Task: estimate the r²SCAN result for Mg₂NiZn (Fm3̄m, cubic).
Answer: density of electronic states g(E) within roughly 0.2 eV on either side of the Fermi level 0.367 states/eV per atom, avg. Fermi velocity v_F 8.853 10⁵ m/s, Drude ħω_p (rms average over x, y and z) 7.182 eV and bulk resistivity × MFP, directional mean 8.709 10⁻¹⁶ Ω m²

Task: estimate the r²SCAN result for C15 HfV₂ (remark: without LO-TO splitting).
Answer: maximum zone-center phonon frequency (no LO-TO splitting) 236 cm⁻¹

Task: estimate the LDA result for tetrachloromethane (I4̄2m, tetragonal).
Answer: ΔH_f -0.36 eV/atom

Q: What does HSE give for Na₂BiInS₄ (P2/m, monoclinic) (on the lattice of Na2BiInSe4)?
A: The calculated minimum direct energy gap is 2.501 eV.

Q: What does LDA give for Pt (Cmcm)?
A: The density of electronic states g(E) within roughly 0.2 eV on either side of the Fermi level is 1.696 states/eV per atom and the avg. Fermi velocity v_F is 4.092 10⁵ m/s.

Task: estimate the TASK result for In₂Al₃As₃P₂ (Imm2, orthorhombic) (at 8 GPa).
Answer: calculated electronic band gap 1.98 eV

Q: What does r²SCAN give for HfS₂BrCl (P1, triclinic) (remark: doubtful: it includes the strain energy of another functional's geometry)?
A: The ΔH_f is -1.51 eV/atom.

Task: estimate the rev-vdW-DF2 result for Ta₂GaC (R3m, rhombohedral).
Answer: cell volume per atom 14.2 Å³/atom

Task: estimate the rVV10 result for Ge₂Sn₃S₄Se₆ (P3m1, trigonal).
Answer: elastic stiffness coefficient c44 7.16 GPa and VRH Poisson's ratio 0.319

Q: What does GGA-PBEsol give for NbRuAs (F-43m) (remark: doubtful: the gap is so narrow that the bands may be inverted)?
A: The average electron effective mass is 0.28 m₀.

Q: What does GGA-PBEsol give for Sr₂RuCuSi₂ (P4̄m2, tetragonal)?
A: The elastic stiffness coefficient c33 is 27.21 GPa, the elastic stiffness coefficient c44 is 24.95 GPa, the Drude ħω_p (rms average over x, y and z) is 3.046 eV, the in-plane Drude plasma frequency is 3.241 eV, the ħω_p,c is 2.611 eV and the bulk resistivity × MFP, directional mean is 22.02 10⁻¹⁶ Ω m².

Task: estimate the r²SCAN result for Cr2InGaO8 (Imm2).
Answer: magnetization M 0.17 μ_B/atom